1. RaFeF₆ [#12]: r2SCAN+U spin splitting between the valence band edges 0.95 eV, CBM offset between the two spin channels 1.86 eV
2. Ba₃Pu₂MoO₉ [#7]: r2SCAN+U spin splitting between the valence band edges 0.45 eV, CBM offset between the two spin channels 0.11 eV
3. C34H32CoN6O6 [P-1]: r2SCAN+rVV10 spin splitting between the valence band edges 0.26 eV, CBM offset between the two spin channels 0.00 eV
4. MgMnSc₂O₆ [#148]: r2SCAN+U spin splitting between the valence band edges 0.04 eV, CBM offset between the two spin channels 0.57 eV
5. AgCuScF6 [C2/c]: r2SCAN+U spin splitting between the valence band edges 0.02 eV, CBM offset between the two spin channels 1.79 eV
6. K₂HgUI₆ [#146]: r2SCAN+U spin splitting between the valence band edges 0.21 eV, CBM offset between the two spin channels 1.13 eV
7. KCuPuS₃ [#63]: r2SCAN spin splitting between the valence band edges 0.44 eV, CBM offset between the two spin channels 1.32 eV
8. Na₃AmF₈ [#139]: r2SCAN spin splitting between the valence band edges 0.68 eV, CBM offset between the two spin channels 1.43 eV
9. Cu₃(PO₄)₂ [#14]: r2SCAN+U spin splitting between the valence band edges 0.05 eV, CBM offset between the two spin channels 0.24 eV
10. NaBa₃NpO₆ [#167]: r2SCAN+U spin splitting between the valence band edges 1.67 eV, CBM offset between the two spin channels 0.62 eV
11. K3Mg2US6 [C2/m]: r2SCAN spin splitting between the valence band edges 0.58 eV, CBM offset between the two spin channels 0.35 eV
12. CaCe₂S₂F₄ [#139]: r2SCAN spin splitting between the valence band edges 1.70 eV, CBM offset between the two spin channels 0.20 eV
13. Ba₅GaRh₂O₁₁ [#62]: r2SCAN spin splitting between the valence band edges 0.34 eV, CBM offset between the two spin channels 2.07 eV
14. CuMgF6 [P312]: r2SCAN spin splitting between the valence band edges 0.27 eV, CBM offset between the two spin channels 0.60 eV
15. CsCaPuBr6 [P-31c]: r2SCAN+U spin splitting between the valence band edges 1.20 eV, CBM offset between the two spin channels 1.71 eV
16. CaPaBr6 [C2/m]: r2SCAN+rVV10 spin splitting between the valence band edges 2.14 eV, CBM offset between the two spin channels 0.48 eV